Computed values

* diamond(111), with one H on each top C atom, ordered monolayer of the alkyne C6H10 (C-H* + R-C≡CH → C-CH=CHR*, R = butyl), 5.21 molecules per nm², 2 per cell: rev-vdW-DF2 (remark: this kind of calculation missed its lab check; such tilts were far too large) average tail tilt angle from the surface normal 27.5 °
* unpassivated (10-10) face of wurtzite ZnO, ordered monolayer of the alcohol C8H18O (R-OH → RO* + H*, R = octyl, H* on a surface anion), 4.47 molecules per nm², 3 per cell: rev-vdW-DF2 (remark: this kind of calculation missed its lab check; such tilts were far too large; protons moved, so the layer isn't quite the equation's product) average tail tilt angle from the surface normal 41.7 °
* pristine (111) facet of Pt, ordered monolayer of the phosphonic acid C11H26NO3P (R-PO(OH)2 → RPO3H* + ½ H2, R = 11-aminoundecyl), 4.28 molecules per nm², 2 per cell: rev-vdW-DF2 (remark: this kind of calculation missed its lab check; such tilts were far too large) average tail tilt angle from the surface normal 39.5 °
* pristine AlN(10-10), ordered monolayer of the thiol C11H25NS (R-SH → RS* + H*, R = 11-aminoundecyl, H* on a surface anion), 2.59 molecules per nm², 2 per cell: rev-vdW-DF2 (remark: this kind of calculation missed its lab check; such tilts were far too large) average tail tilt angle from the surface normal 62.5 °
* pristine (0001) facet of Re, ordered monolayer of the amine C4H11N (R-NH2 → RNH2*, R = butyl), 4.36 molecules per nm², 2 per cell: rev-vdW-DF2 (remark: this kind of calculation missed its lab check; such tilts were far too large) average tail tilt angle from the surface normal 19.5 °
* adsorbate-free rutile-type SnO2(110), ordered monolayer of the sulfonic acid C10H5F17O3S (R-SO3H → RSO3* + H*, R = 1H,1H,2H,2H-perfluorodecyl, H* on a surface anion), 1.86 molecules per nm², 2 per cell: rev-vdW-DF2 (remark: this kind of calculation missed its lab check; sensitive to the slab's thickness; such tilts were far too large) average tail tilt angle from the surface normal 65 °
* bare rutile TiO2(110), ordered monolayer of the thiol C12H10S (R-SH → RS* + H*, R = biphenyl-4-yl, H* on a surface anion), 5.23 molecules per nm², 2 per cell: rev-vdW-DF2 (remark: this kind of calculation missed its lab check; sensitive to the slab's thickness; such tilts were far too large; not every molecule is bonded to the surface; protons moved, so the layer isn't quite the equation's product) average tail tilt angle from the surface normal 13 °
* bare hexagonal La2O3(0001), ordered monolayer of the carboxylic acid C9H18O2 (R-COOH → RCOO* + H*, R = octyl, H* on a surface anion), 2.99 molecules per nm², 2 per cell: rev-vdW-DF2 (remark: this kind of calculation missed its lab check; such tilts were far too large; includes a rearrangement of the surface) average tail tilt angle from the surface normal 57.5 °